Computed values

Formula	System	Theory	Midgap formation energy [eV]
double perovskite tricalcium tellurate	N_O, site 4e, (x, y, z) = (0.17, 0.18, 0.45), μ limit with the lowest defect E_form	r²SCAN with HSE06 band edges	3.71